DFT results

DFT (r2SCAN) run on IrPtZn2 in P4/mmm finished: density = 15.60 g/cm³, cohesive energy = 4.34 eV/atom, states at Fermi level = 0.236 per eV per atom
hybrid DFT (HSE06) run on La4Zn3W3O18 in C2, monoclinic finished: net magnetic moment = 0.0 μB/atom
DFT (r2SCAN) run on corundum-type Rh2O3 finished: bulk modulus = 251 GPa
G0W0 with spin-orbit coupling run on ordered ZnBe4Se3.5S1.5 in P1, triclinic finished: calculated band gap = 4.8 eV
DFT (r2SCAN) run on Sr7CdO8 in Fm-3m, cubic finished: net magnetic moment = 0.0 μB/atom
r2SCAN+rVV10 run on Sr2Ca5Zn2As2Se6 in P-3m1, trigonal finished: bulk modulus = 55 GPa
DFT (r2SCAN) run on (101) Ti4C2O surface in C2/m, monoclinic finished: surface energy = 2.0 J/m2
DFT (r2SCAN) run on Al2C in R-3m, rhombohedral finished: density = 2.76 g/cm³, energy above competing phases = 143 meV/atom, cohesive energy = 4.96 eV/atom, states at Fermi level = 0.16 per eV per atom
hybrid DFT (HSE06) run on LiSrP in P63/mmc finished: calculated band gap = 2.1 eV
DFT (r2SCAN) run on (010) Co2MnN3 surface in Imm2, orthorhombic (remark: on (010), with the saddle 0.64 eV below the gas) finished: barrier to splitting gaseous H2O in r2SCAN = 0.00 eV
DFT (r2SCAN) run on La6MgAl3AsSe13 in P3, trigonal finished: density = 5.34 g/cm³, energy above competing phases = 52 meV/atom, cohesive energy = 4.82 eV/atom
DFT (r2SCAN) run on AlSF in P-6m2, hexagonal finished: shear modulus = 38 GPa, Young's modulus = 101 GPa